PaOAt2 (R3m, rhombohedral) | r2SCAN+rVV10 | ab-plane hole mass 0.33 m_0
Cu5Zn (Cmmm, orthorhombic) | r²SCAN | elastic stiffness C11 185 GPa | elastic stiffness C12 140 GPa | elastic stiffness C13 139 GPa | elastic stiffness C22 188 GPa | elastic stiffness C23 131 GPa | elastic stiffness C33 189 GPa
Y2Pd5Zn5 (Pmmm) | r²SCAN | width of the hyperbolic region 0.00 eV | average imaginary part of the interband relative permittivity (800–2500 nm) 33
Ba2Cr4GeSe10 (P-1, triclinic) | r2SCAN+rVV10 | electron DOS effective mass 2.8 m_0 | conduction band effective density of states Nc at 300 K 1.2e+20 cm^-3 | energy separation to the next conduction band of the same spin 0.01 eV | hole effective mass mh* 0.98 m_0 | density-of-states mass md* for holes 1.9 m_0 | effective DOS Nv (T = 300 K) 6.7e+19 cm^-3
Y4Ir13Si9 (Pmmn) | r²SCAN | elastic stiffness C11 338 GPa | elastic stiffness C12 157 GPa | elastic stiffness C13 161 GPa | elastic stiffness C22 355 GPa | elastic stiffness C23 166 GPa | elastic stiffness C33 360 GPa
LiPd6Bi (P4/mmm, tetragonal) | r²SCAN | volume per atom 15.8 Å3/atom
Cs4MoF7 (C2/m, monoclinic) | r2SCAN+U | E_f -2.91 eV atom⁻¹
CsSmSe2 (R-3m, rhombohedral) | r2SCAN+rVV10 | valence-band separation Ev1 − Ev2 0.00 eV
C15H12N2O6 (P-1) | r2SCAN+rVV10 | average partial charge on carbon by Bader partitioning 0.37 e | average partial charge on hydrogen by Bader partitioning 0.09 e | average partial charge on oxygen by Bader partitioning -0.96 e | average partial charge on nitrogen by Bader partitioning -0.45 e
SrCeAg2Br8 (P-1) | r2SCAN+rVV10 | electron DOS effective mass 32 m_0 | conduction band effective density of states Nc at 300 K 4.6e+21 cm^-3 | energy separation to the next conduction band 0.09 eV | hole effective mass mh* 2.7 m_0 | density-of-states mass md* for holes 4.4 m_0 | effective DOS Nv (T = 300 K) 2.3e+20 cm^-3
BaAu2InSe4 (I222, orthorhombic) | r2SCAN+rVV10 | CIE L* 60 | a* -5 | CIELAB b* -3 | chroma (C*ab) 6
BaVO2(SeO3)F (Pbca, orthorhombic) | r²SCAN | elastic stiffness C11 81.6 GPa | elastic stiffness C12 24.9 GPa | elastic stiffness C13 28.2 GPa | elastic stiffness C22 79.3 GPa | elastic stiffness C23 34.0 GPa | elastic stiffness C33 59.3 GPa